First-principles data

Within r²SCAN with HSE06 band edges, Ca(Hf) in Ca2HfO4 [Pbam] (remark: further charges may be stable) is found to have an average phonon energy for electron capture in charge state -1 of 56 meV.